{"formula": "AgCrF4", "sg": "Pmna", "xc": "r2SCAN+U", "electron effective mass [m_e]": 2.30}
{"formula": "Tl3ScSb2S6", "sg": "C2/m", "xc": "r2SCAN+rVV10", "electron effective mass [m_e]": 0.27}
{"formula": "LiZnAsO4", "sg": "#146", "xc": "r²SCAN", "electron effective mass [m_e]": 0.46}
{"formula": "CaPd3O6", "sg": "#65", "xc": "r²SCAN", "electron effective mass [m_e]": 2.20}
{"formula": "CuPtSbS3", "sg": "#19", "xc": "r²SCAN", "electron effective mass [m_e]": 0.63}
{"formula": "RbCeScSe5", "sg": "#63", "xc": "r2SCAN+rVV10", "electron effective mass [m_e]": 24.00}
{"formula": "KCrSnS4", "sg": "Pm", "xc": "r²SCAN", "electron effective mass [m_e]": 0.70}
{"formula": "barium hexafluorohafnate", "sg": "#166", "xc": "r²SCAN", "electron effective mass [m_e]": 1.10}
{"formula": "AgVO3·H2O", "sg": "#62", "xc": "r2SCAN+rVV10", "electron effective mass [m_e]": 9.10}
{"formula": "Rb3Dy2BiTe6", "sg": "#12", "xc": "r2SCAN+rVV10", "electron effective mass [m_e]": 0.93}
{"formula": "Na2CoSi4O10", "sg": "P-1", "xc": "r2SCAN+U", "electron effective mass [m_e]": 2.20}
{"formula": "Ba2CrF6", "sg": "#64", "xc": "r2SCAN+U", "electron effective mass [m_e]": 8.10}
{"formula": "KCaBeBr5", "sg": "#15", "xc": "r2SCAN+rVV10", "electron effective mass [m_e]": 0.46}
{"formula": "K2Y2TeS6", "sg": "#12", "xc": "r2SCAN+rVV10", "electron effective mass [m_e]": 1.90}
{"formula": "Sr4MnRe2O12", "sg": "#166", "xc": "r2SCAN+U", "electron effective mass [m_e]": 2.00}
{"formula": "CsRbPb2Sb2", "sg": "#156", "xc": "r2SCAN+rVV10", "electron effective mass [m_e]": 0.39}